Relaxed structures from a DFT study of the reaction SiH2Br2(g) → SiH2Br* + Br* (dissociative adsorption) at neighbouring atoms of two dimers in one row (bare Si and bare Si) on otherwise H-covered Si(001)-2×1

They can include metastable forms and reference structures, such as a clean host or a free molecule. Learned potentials proposed many of the starting structures, and made any amorphous part.

A slab (Br2H48Si113), relaxed in r2SCAN+rVV10 with the first 64 atoms held:
163
Lattice="15.3748 0 0 0 15.3748 0 0 0 27.5" pbc="T T F"
H 1.922 0.789 6
H 5.766 0.789 6
H 9.609 0.789 6
H 13.453 0.789 6
H 1.922 3.055 6
H 5.766 3.055 6
H 9.609 3.055 6
H 13.453 3.055 6
H 1.922 4.633 6
H 5.766 4.633 6
H 9.609 4.633 6
H 13.453 4.633 6
H 1.922 6.899 6
H 5.766 6.899 6
H 9.609 6.899 6
H 13.453 6.899 6
H 1.922 8.476 6
H 5.766 8.476 6
H 9.609 8.476 6
H 13.453 8.476 6
H 1.922 10.742 6
H 5.766 10.742 6
H 9.609 10.742 6
H 13.453 10.742 6
H 1.922 12.32 6
H 5.766 12.32 6
H 9.609 12.32 6
H 13.453 12.32 6
H 1.922 14.586 6
H 5.766 14.586 6
H 9.609 14.586 6
H 13.453 14.586 6
Si 1.922 1.922 6.968
Si 5.766 1.922 6.968
Si 9.609 1.922 6.968
Si 13.453 1.922 6.968
Si 1.922 5.766 6.968
Si 5.766 5.766 6.968
Si 9.609 5.766 6.968
Si 13.453 5.766 6.968
Si 1.922 9.609 6.968
Si 5.766 9.609 6.968
Si 9.609 9.609 6.968
Si 13.453 9.609 6.968
Si 1.922 13.453 6.968
Si 5.766 13.453 6.968
Si 9.609 13.453 6.968
Si 13.453 13.453 6.968
Si 0 1.922 8.327
Si 3.844 1.922 8.327
Si 7.687 1.922 8.327
Si 11.531 1.922 8.327
Si 0 5.766 8.327
Si 3.844 5.766 8.327
Si 7.687 5.766 8.327
Si 11.531 5.766 8.327
Si 0 9.609 8.327
Si 3.844 9.609 8.327
Si 7.687 9.609 8.327
Si 11.531 9.609 8.327
Si 0 13.453 8.327
Si 3.844 13.453 8.327
Si 7.687 13.453 8.327
Si 11.531 13.453 8.327
Si 3.874 0 9.682
Si 7.654 0 9.684
Si 11.566 0 9.683
Si 15.342 0 9.685
Si 3.876 3.844 9.684
Si 7.654 3.843 9.684
Si 11.566 3.843 9.683
Si 15.341 3.844 9.685
Si 3.874 7.687 9.683
Si 7.653 7.688 9.685
Si 11.564 7.688 9.685
Si 15.341 7.688 9.685
Si 3.875 11.53 9.684
Si 7.654 11.531 9.684
Si 11.567 11.531 9.683
Si 15.343 11.531 9.686
Si 1.922 -0.001 10.959
Si 9.611 0.002 10.955
Si 1.921 3.844 10.959
Si 9.61 3.841 10.955
Si 1.921 7.688 10.961
Si 9.608 7.689 10.959
Si 1.922 11.53 10.961
Si 9.612 11.532 10.954
Si 5.762 0.002 11.122
Si 13.453 0 11.127
Si 5.765 3.843 11.125
Si 13.452 3.844 11.128
Si 5.762 7.686 11.124
Si 13.452 7.687 11.128
Si 5.764 11.53 11.125
Si 13.454 11.53 11.129
Si 1.921 1.921 12.274
Si 9.61 1.921 12.274
Si 1.921 5.765 12.276
Si 9.611 5.764 12.268
Si 1.923 9.609 12.278
Si 9.614 9.614 12.275
Si 1.924 13.452 12.277
Si 9.618 13.453 12.268
Si 5.764 1.921 12.527
Si 13.452 1.922 12.529
Si 5.762 5.765 12.526
Si 13.451 5.766 12.53
Si 5.757 9.607 12.526
Si 13.453 9.608 12.533
Si 5.757 13.455 12.521
Si 13.456 13.453 12.529
Si 7.792 13.469 13.744
Si 0.109 1.921 13.768
Si 3.733 1.921 13.767
Si 7.796 1.92 13.764
Si 11.421 1.921 13.77
Si 0.109 5.765 13.77
Si 3.734 5.764 13.771
Si 7.798 5.766 13.757
Si 11.417 5.765 13.768
Si 0.111 9.609 13.772
Si 3.733 9.609 13.777
Si 7.791 9.601 13.758
Si 11.421 9.608 13.776
Si 0.112 13.452 13.77
Si 3.734 13.452 13.774
Si 11.425 13.454 13.77
Si 8.404 11.542 14.941
Si 0.718 0 14.988
Si 3.126 0.001 14.99
Si 8.403 -0.001 14.989
Si 10.811 -0.001 14.99
Si 0.717 3.842 14.989
Si 3.125 3.841 14.989
Si 8.402 3.844 14.984
Si 10.809 3.844 14.989
Si 0.717 7.686 14.991
Si 3.125 7.684 14.993
Si 8.399 7.686 14.996
Si 10.811 7.683 14.997
Si 0.721 11.531 14.991
Si 3.13 11.531 14.997
Si 10.815 11.533 14.991
H 0.182 0 16.382
H 3.659 0.006 16.384
H 0.182 3.841 16.382
H 3.659 3.838 16.383
H 7.867 3.831 16.376
H 11.341 3.849 16.383
H 0.181 7.685 16.384
H 3.659 7.678 16.388
H 11.351 7.678 16.386
H 0.181 11.532 16.383
H 3.663 11.532 16.391
H 11.307 11.541 16.399
H 7.858 15.365 16.377
H 11.345 15.372 16.384
Br 7.549 11.602 17.024
Si 7.396 7.615 17.116
H 6.245 8.544 17.191
H 6.912 6.242 17.408
Br 8.838 8.155 18.726

A slab (Br2H48Si113), relaxed in r2SCAN+rVV10 with the first 64 atoms held:
163
Lattice="15.3748 0 0 0 15.3748 0 0 0 27.5" pbc="T T F"
H 1.922 0.789 6
H 5.766 0.789 6
H 9.609 0.789 6
H 13.453 0.789 6
H 1.922 3.055 6
H 5.766 3.055 6
H 9.609 3.055 6
H 13.453 3.055 6
H 1.922 4.633 6
H 5.766 4.633 6
H 9.609 4.633 6
H 13.453 4.633 6
H 1.922 6.899 6
H 5.766 6.899 6
H 9.609 6.899 6
H 13.453 6.899 6
H 1.922 8.476 6
H 5.766 8.476 6
H 9.609 8.476 6
H 13.453 8.476 6
H 1.922 10.742 6
H 5.766 10.742 6
H 9.609 10.742 6
H 13.453 10.742 6
H 1.922 12.32 6
H 5.766 12.32 6
H 9.609 12.32 6
H 13.453 12.32 6
H 1.922 14.586 6
H 5.766 14.586 6
H 9.609 14.586 6
H 13.453 14.586 6
Si 1.922 1.922 6.968
Si 5.766 1.922 6.968
Si 9.609 1.922 6.968
Si 13.453 1.922 6.968
Si 1.922 5.766 6.968
Si 5.766 5.766 6.968
Si 9.609 5.766 6.968
Si 13.453 5.766 6.968
Si 1.922 9.609 6.968
Si 5.766 9.609 6.968
Si 9.609 9.609 6.968
Si 13.453 9.609 6.968
Si 1.922 13.453 6.968
Si 5.766 13.453 6.968
Si 9.609 13.453 6.968
Si 13.453 13.453 6.968
Si 0 1.922 8.327
Si 3.844 1.922 8.327
Si 7.687 1.922 8.327
Si 11.531 1.922 8.327
Si 0 5.766 8.327
Si 3.844 5.766 8.327
Si 7.687 5.766 8.327
Si 11.531 5.766 8.327
Si 0 9.609 8.327
Si 3.844 9.609 8.327
Si 7.687 9.609 8.327
Si 11.531 9.609 8.327
Si 0 13.453 8.327
Si 3.844 13.453 8.327
Si 7.687 13.453 8.327
Si 11.531 13.453 8.327
Si 3.876 0 9.684
Si 7.655 0 9.684
Si 11.567 0 9.682
Si 15.343 0 9.684
Si 3.877 3.843 9.684
Si 7.654 3.844 9.684
Si 11.566 3.842 9.68
Si 15.344 3.843 9.683
Si 3.875 7.687 9.684
Si 7.656 7.688 9.687
Si 11.56 7.688 9.686
Si 15.341 7.687 9.684
Si 3.876 11.531 9.683
Si 7.655 11.53 9.687
Si 11.56 11.531 9.685
Si 15.341 11.532 9.682
Si 1.922 0.001 10.959
Si 9.612 0.001 10.954
Si 1.924 3.845 10.96
Si 9.613 3.84 10.952
Si 1.921 7.686 10.959
Si 9.606 7.689 10.968
Si 1.921 11.533 10.956
Si 9.608 11.529 10.965
Si 5.764 0.002 11.124
Si 13.454 0 11.125
Si 5.764 3.844 11.127
Si 13.454 3.84 11.12
Si 5.764 7.685 11.126
Si 13.452 7.687 11.124
Si 5.763 11.531 11.126
Si 13.452 11.535 11.122
Si 1.923 1.923 12.275
Si 9.612 1.922 12.27
Si 1.924 5.766 12.279
Si 9.612 5.76 12.271
Si 1.917 9.611 12.271
Si 9.615 9.61 12.296
Si 1.921 13.453 12.275
Si 9.613 13.453 12.272
Si 5.765 1.923 12.528
Si 13.453 1.921 12.526
Si 5.76 5.766 12.53
Si 13.452 5.759 12.518
Si 5.753 9.607 12.526
Si 13.452 9.614 12.52
Si 5.76 13.454 12.524
Si 13.453 13.454 12.527
Si 0.109 1.922 13.767
Si 3.734 1.923 13.77
Si 7.799 1.923 13.762
Si 11.422 1.921 13.765
Si 0.103 5.759 13.761
Si 3.733 5.766 13.782
Si 7.792 5.753 13.759
Si 11.428 5.759 13.761
Si 0.102 9.615 13.76
Si 3.724 9.61 13.769
Si 7.773 9.612 13.777
Si 11.437 9.613 13.777
Si 0.108 13.454 13.768
Si 3.733 13.454 13.77
Si 7.79 13.462 13.758
Si 11.424 13.454 13.768
Si 8.444 7.68 14.907
Si 8.415 11.538 14.937
Si 0.717 0.001 14.987
Si 3.125 0.001 14.989
Si 8.405 0.003 14.984
Si 10.812 0.001 14.986
Si 0.714 3.843 14.988
Si 3.123 3.842 14.996
Si 8.407 3.84 14.987
Si 10.815 3.842 14.986
Si 0.69 7.688 14.974
Si 3.091 7.691 14.981
Si 10.834 7.683 14.979
Si 0.714 11.531 14.987
Si 3.123 11.532 14.989
Si 10.815 11.533 14.989
H 5.853 9.092 16.175
H 0.181 0 16.381
H 3.66 0 16.383
H 7.866 0.002 16.376
H 11.346 0.002 16.38
H 0.175 3.844 16.381
H 3.656 3.838 16.391
H 7.873 3.828 16.381
H 11.351 3.842 16.379
H 0.161 7.689 16.37
H 3.574 7.707 16.394
H 11.347 7.674 16.38
H 0.178 11.528 16.381
H 3.661 11.525 16.383
H 11.34 11.542 16.386
Br 6.181 6.423 17.606
Si 6.09 8.634 17.558
Br 8.003 9.504 18.251
H 5.028 9.064 18.485

A slab (Br2H48Si113), relaxed in r2SCAN+rVV10 with the first 64 atoms held:
163
Lattice="15.3748 0 0 0 15.3748 0 0 0 27.5" pbc="T T F"
H 1.922 0.789 6
H 5.766 0.789 6
H 9.609 0.789 6
H 13.453 0.789 6
H 1.922 3.055 6
H 5.766 3.055 6
H 9.609 3.055 6
H 13.453 3.055 6
H 1.922 4.633 6
H 5.766 4.633 6
H 9.609 4.633 6
H 13.453 4.633 6
H 1.922 6.899 6
H 5.766 6.899 6
H 9.609 6.899 6
H 13.453 6.899 6
H 1.922 8.476 6
H 5.766 8.476 6
H 9.609 8.476 6
H 13.453 8.476 6
H 1.922 10.742 6
H 5.766 10.742 6
H 9.609 10.742 6
H 13.453 10.742 6
H 1.922 12.32 6
H 5.766 12.32 6
H 9.609 12.32 6
H 13.453 12.32 6
H 1.922 14.586 6
H 5.766 14.586 6
H 9.609 14.586 6
H 13.453 14.586 6
Si 1.922 1.922 6.968
Si 5.766 1.922 6.968
Si 9.609 1.922 6.968
Si 13.453 1.922 6.968
Si 1.922 5.766 6.968
Si 5.766 5.766 6.968
Si 9.609 5.766 6.968
Si 13.453 5.766 6.968
Si 1.922 9.609 6.968
Si 5.766 9.609 6.968
Si 9.609 9.609 6.968
Si 13.453 9.609 6.968
Si 1.922 13.453 6.968
Si 5.766 13.453 6.968
Si 9.609 13.453 6.968
Si 13.453 13.453 6.968
Si 0 1.922 8.327
Si 3.844 1.922 8.327
Si 7.687 1.922 8.327
Si 11.531 1.922 8.327
Si 0 5.766 8.327
Si 3.844 5.766 8.327
Si 7.687 5.766 8.327
Si 11.531 5.766 8.327
Si 0 9.609 8.327
Si 3.844 9.609 8.327
Si 7.687 9.609 8.327
Si 11.531 9.609 8.327
Si 0 13.453 8.327
Si 3.844 13.453 8.327
Si 7.687 13.453 8.327
Si 11.531 13.453 8.327
Si 3.876 0 9.683
Si 7.654 0 9.684
Si 11.568 0.002 9.679
Si 15.344 0.001 9.682
Si 3.876 3.843 9.684
Si 7.655 3.844 9.684
Si 11.566 3.843 9.683
Si 15.343 3.843 9.684
Si 3.875 7.687 9.684
Si 7.654 7.689 9.687
Si 11.559 7.688 9.686
Si 15.342 7.687 9.683
Si 3.875 11.531 9.684
Si 7.656 11.53 9.686
Si 11.563 11.53 9.685
Si 15.343 11.531 9.684
Si 9.613 0.007 10.949
Si 1.923 0.001 10.958
Si 1.922 3.843 10.959
Si 9.611 3.843 10.956
Si 1.921 7.687 10.959
Si 9.605 7.689 10.967
Si 1.922 11.53 10.961
Si 9.609 11.526 10.964
Si 5.763 0.001 11.126
Si 13.455 0.004 11.12
Si 5.764 3.843 11.125
Si 13.454 3.843 11.125
Si 5.763 7.687 11.128
Si 13.452 7.683 11.122
Si 5.763 11.53 11.125
Si 13.454 11.531 11.124
Si 1.922 1.921 12.275
Si 9.61 1.922 12.272
Si 1.921 5.765 12.275
Si 9.611 5.765 12.275
Si 1.922 9.608 12.277
Si 9.613 9.609 12.298
Si 1.922 13.454 12.274
Si 9.621 13.458 12.261
Si 5.763 1.922 12.528
Si 13.454 1.921 12.527
Si 5.759 5.765 12.526
Si 13.454 5.763 12.526
Si 5.75 9.611 12.53
Si 13.456 9.605 12.52
Si 5.756 13.451 12.525
Si 13.456 13.459 12.518
Si 7.798 13.466 13.741
Si 0.11 1.921 13.769
Si 3.733 1.921 13.77
Si 7.796 1.922 13.765
Si 11.421 1.922 13.767
Si 0.108 5.764 13.768
Si 3.731 5.766 13.771
Si 7.789 5.758 13.762
Si 11.424 5.763 13.767
Si 0.105 9.604 13.763
Si 3.727 9.61 13.782
Si 7.768 9.604 13.781
Si 11.44 9.603 13.774
Si 0.105 13.458 13.762
Si 3.729 13.451 13.776
Si 11.431 13.461 13.758
Si 8.419 7.682 14.941
Si 8.449 11.539 14.894
Si 0.717 -0.001 14.99
Si 3.126 0 14.994
Si 8.405 -0.001 14.981
Si 10.814 0 14.986
Si 0.717 3.843 14.988
Si 3.125 3.843 14.989
Si 8.404 3.841 14.988
Si 10.813 3.843 14.987
Si 0.714 7.686 14.989
Si 3.122 7.685 14.996
Si 10.819 7.684 14.988
Si 0.694 11.531 14.976
Si 3.095 11.532 14.988
Si 10.841 11.535 14.975
H 5.868 12.793 16.153
H 3.665 -0.001 16.387
H 0.18 3.843 16.381
H 3.66 3.844 16.383
H 7.867 3.84 16.381
H 11.347 3.842 16.381
H 0.173 7.687 16.38
H 3.654 7.679 16.391
H 11.346 7.676 16.384
H 0.159 11.532 16.37
H 3.579 11.535 16.398
H 11.349 11.549 16.378
H 0.178 15.372 16.382
H 7.859 15.361 16.372
H 11.346 15.371 16.381
Br 6.192 10.087 17.499
Si 6.289 12.302 17.48
H 7.653 12.719 17.85
Br 4.88 13.129 18.971
